Simulation summary

Q: What does r2SCAN molecular dynamics give for the recoil ejection of Al from the surface of bare α-Al2O3(1-102) (kick along the outward normal to the Al atom, which has 5 Al-O bonds to the surface and lies 0.41 Å below the highest atom, 1.22 nm² cell at 0 K) (remark: not checked against measurements)?
A: The outward kinetic energy left to the Al once it has escaped (estimated after a recoil of 19.8 eV) is 0.34 eV and the outward kinetic energy left to the Al once it has escaped (estimated after a recoil of 22.51 eV) is 4.00 eV.

Q: What does r2SCAN+rVV10//rev-vdW-DF2 give for the reaction CH3CHCH* → CH3CCH* + H* on N/Ti-terminated TiN(100) (remark: not checked against measurements)?
A: The reaction energy (each species adsorbed separately) is 1.36 eV.

Q: What does r2SCAN+rVV10 give for the reaction Si-O + H2O → Si-OH + H-O of one molecule with one Si-O bond in Si2N2O with an amorphous structure (at a typical Si–O–Si linkage of 114°, breaking bond 1.64 Å, target Si bonded to 1 O and 3 N, leaving O to 2 Si) (remark: barely checked against measurements; a learned potential made the glass; probably about 0.2 eV too low, to judge by coupled cluster on molecules; the attacked bond doesn't fully break)?
A: The transition-state energy (relative to the free gas and the empty glass) is 1.99 eV.

Q: What does transition-state theory on r2SCAN+rVV10 (no better than guessing on published processes) give for the initial uptake of tricarbonyl(trimethylenemethane)ruthenium after the inhibitor butylphosphonic acid (100 Pa; a full layer wherever it stays) on clean TiN(100) versus amorphous SiO2 with a surface OH density of 4.1 per nm² (10 Pa precursor partial pressure) (remark: this method missed its lab check on sticking probabilities; first steps on ideal surfaces, not a film's selectivity; one patch of a glass that a learned potential made; the reference surface relaxed to a lower form; the slab has a lower form; this approach missed its lab check on selectivity; uptake on SiO2 may be too high; uptake on TiN(100) may be too low)?
A: The log10 of the uptake rate on TiN(100) over that on SiO2 (150 °C) is -92.0, the log10 of the uptake rate on TiN(100) over that on SiO2 (250 °C) is -74.6 and the log10 of the uptake rate on TiN(100) over that on SiO2 (350 °C) is -62.7.

Q: What does ωB97X-D3(BJ) give for gaseous ClO3F⁻ (doublet, anion of: fluorotrioxochlorine)?
A: The Cl-O distance (center to ligand) is 1.456 Å, the Cl-F distance is 2.157 Å, the smallest F-Cl-O angle is 108 degrees, the largest F-Cl-O angle is 109 degrees and the O-Cl-O angle is 110 degrees.

Q: What does RPBE//rev-vdW-DF2 give for SiBr2I* → SiBrI* + Br* on Si-terminated HfSi(210) (b < c < a)?
A: The activation barrier from the adsorbed reactant is 0.08 eV.

Q: What does r2SCAN on HSE06 geometries give for the P–vacancy complex (P_C–V_C) in 4H-SiC (4H polytype, charge 0, spin 1/2, on the hexagonal site of C and the quasi-cubic site of C, about Cs symmetry, nucleus: Si with 3 C at 1.90 to 1.92 Å, with the most spin, mean of 2 alike) (remark: this charge is never the stable one; the isotropic part lacks core polarization)?
A: The isotropic ²⁹Si hyperfine coupling a is -287 MHz and the axial ²⁹Si hyperfine coupling b (A∥ = a + 2b) is -28.3 MHz.

Task: estimate the r2SCAN result for cubic zinc-blende GaN with 41.7% of the cations substituted by Y (stress-free, Ga28Y20N48 SQS supercell, one configuration) (remark: not checked against measurements).
Answer: energy relative to the wurtzite phase 81.7 meV per formula unit

Q: What does RPBE//rev-vdW-DF2 give for the reaction Co(CO)3(NO)(g) + 2 SiH3N(CH3)2(g) → CoSi2(s) + 2 CH3NCH2(g) + 3 CO(g) + 4 H2(g) + NO(g) (remark: this method missed its lab check, putting depositions too far uphill)?
A: The electronic reaction energy is 4.65 eV, the reaction free energy with each gas at 1 bar (200 °C) is -0.27 eV, the reaction free energy with each gas at 1 bar (300 °C) is -1.15 eV and the reaction free energy with each gas at 1 bar (400 °C) is -2.03 eV.

Q: What does r2SCAN with spin–orbit coupling + Boltzmann transport with a constant relaxation time give for AuCu3-type LuPt3 (DFT-r2SCAN optimised crystal structure) (remark: the same calculation in r2SCAN missed its lab check on Hall coefficients for a constant mean free path)?
A: The ordinary weak-field Hall coefficient at 295 K (negative if electron-like) is 2.37 ×10⁻¹⁰ m³/C.

Q: What does rev-vdW-DF2//r2SCAN+rVV10 give for the HfCl4/GaP(110) adsorption system with a bare substrate (undissociated, 0.80 molecules/nm²) (remark: the same calculation in r2SCAN+rVV10 missed its lab check)?
A: The adsorption energy (negative if bound) is -1.19 eV.

Q: What does B2GP-PLYP-D3(BJ)//ωB97X-D3(BJ) give for the gas-phase dissociative electron attachment e⁻ + Si(CH2SiMe3)Cl3 → Si(CH2SiMe3)Cl2 + Cl⁻ (remark: not checked against measurements)?
A: The thermochemical threshold energy at 0 K is 1.20 eV.

Q: What does rev-vdW-DF2 give for cyclo[C(CH2)CCHCHCH]* dissociation to cyclo[C(CH2)CCCHCH]* + H* over the Sc/Si-terminated (010) surface of ScSi (indexed with c < a < b) (remark: not checked against measurements)?
A: The reaction energy (each species adsorbed separately) is 0.16 eV.

Q: What does harmonic transition-state theory on RPBE//rev-vdW-DF2 give for CH3CNCH2* dissociation to CH3CNCH* + H* on the IrAl(110) surface exposing both Al and Ir?
A: The log10 of the forward rate constant in s⁻¹ (200 °C) is 12.0, the log10 of the forward rate constant in s⁻¹ (300 °C) is 12.3, the log10 of the forward rate constant in s⁻¹ (400 °C) is 12.6 and the log10 of the backward rate constant in s⁻¹ (300 °C, per site at unit coverages) is 4.5.

Q: What does transition-state theory on optB88-vdW//r2SCAN+rVV10 give for the reaction NH2* + BuSH → SBu* + NH3 (BuSH = butanethiol) on aminated monoclinic HfO2(001) with 3.8 × 10¹⁴ cm⁻² bridging NH2 and 3.8 × 10¹⁴ cm⁻² bridging OH (1.06 nm² periodic slab, gas held at 10 Pa) (remark: r2SCAN+rVV10 missed its lab check on sticking probabilities; the slab has a lower form)?
A: The log10 of the net rate per site in s⁻¹, ignoring competing reactions (150 °C) is 2.8, the log10 of the net rate per site in s⁻¹, ignoring competing reactions (250 °C) is 2.1, the log10 of the net rate per site in s⁻¹, ignoring competing reactions (350 °C) is 1.6 and the log10 of the net rate per site in s⁻¹, ignoring competing reactions (450 °C) is 1.3.

Task: estimate the rev-vdW-DF2 result for EtCpH adsorbed on Ni(111) (EtCpH: 1-ethylcyclopentadiene) (remark: this method missed its lab check).
Answer: adsorption energy (negative if bound) -1.79 eV and formation energy (against CH4(g) and H2(g)) 5.32 eV

Q: What does ωB97M-V/SMD//B3LYP-D4 with 12 explicit outer waters give for the aqueous-phase deprotonation [Ru(C2H3N3)(H2O)5]³⁺ → [Ru(C2H3N3)(OH)(H2O)4]²⁺ + H⁺ (ligand, in any protonation state: 1,2,4-triazole) (remark: this method missed its lab check; the method's mean absolute error on like measurements is 1.6 log units)?
A: The pKa at 25 °C is -1.2 and the standard Gibbs energy of reaction at 25 °C is -6.9 kJ/mol.

Task: estimate the r2SCAN+rVV10//PBE0-D3(BJ) result for the gas-phase reaction SiBr3N(CH3)2 → SiBr3NCH3 + CH3.
Answer: reaction enthalpy at 298 K 324.6 kJ/mol

Task: estimate the rev-vdW-DF2 result for bond cleavage in CO2* yielding CO* + O* on ε-TaN(10-11) terminated by N atoms.
Answer: C-O distance in the transition state (breaking bond) 1.81 Å, magnitude of the transition state's imaginary frequency (rigid slab) 225 cm-1, net Bader charge on the adsorbate in the transition state -1.73 e and zero-point correction to the forward barrier -0.03 eV

Task: estimate the r2SCAN+rVV10 on rescaled rev-vdW-DF2 geometries result for S in place of one Ir atom in the top plane of the Ir(111) surface (S relaxes off the site) (remark: the same calculation in rev-vdW-DF2 missed its lab check on pure metals).
Answer: substitution energy (S taken from gaseous H2S minus H2, Ir returned to solid Ir) -0.26 eV and segregation energy (from the like site 4.4 Å deep, negative if this site is favored) -2.90 eV

Task: estimate the PBEsol ΔSCF on r2SCAN+rVV10 geometries result for a C atom (bonded to H and 2 N; C-N 1.33 Å) of intact adsorbed 1,2,4-triazole on dried amorphous SiO2 substrate with exposed, strained silicon sites and 1.4 × 10¹⁴ free OH groups per cm² (areal coverage of 0.69 per square nanometer) (remark: not checked against measurements; one small patch, and a learned potential made the glass; the surface is metastable, as it has a lower form; less sure, as electrons probably drifted into a level that the hole pulls down).
Answer: core-level C 1s binding-energy shift (relative to C bonded to H and 2 N in gaseous triazole, 1.32 and 1.34 Å from its heavy neighbours) 1.44 eV

Q: What does DD-RSH-CAM + a hydrogenic model with r2SCAN's band mass give for K in an interstitial position in zinc-blende Ge0.5Si0.5 (remark: a lower state may be missing; this method missed its lab check)?
A: The transition level above valence band (+1/0) is 0.99 eV and the transition level below conduction band (+1/0) is 0.02 eV.

Q: What does r2SCAN+rVV10 give for wurtzite Al0.75Sc0.25N with 4.17% Mg on the cation sublattice and 4.17% O on the anion sublattice (zero external stress, single Al34Sc12Mg2N46O2 SQS cell, concerted ferroelectric switching via layered hexagonal geometry)?
A: The volume per cation site (at the transition state) is 21.49 Å³, the c/a ratio (at the transition state) is 1.291 and the calculated band gap (at the transition state) is 2.24 eV.

Task: estimate the scalar-relativistic MP2 result for the isolated neutral Cu–Ir diatomic system (zero of energy at infinitely separated atoms, lowest electronic state obtained) (remark: not checked against measurements; lacks spin-orbit coupling, which matters here).
Answer: interaction energy (1 Å apart) 156.1 eV, interaction energy (1.1 Å apart) 94.94 eV, interaction energy (1.2 Å apart) 57.80 eV, interaction energy (1.3 Å apart) 35.06 eV, interaction energy (1.4 Å apart) 21.00 eV and interaction energy (1.5 Å apart) 12.23 eV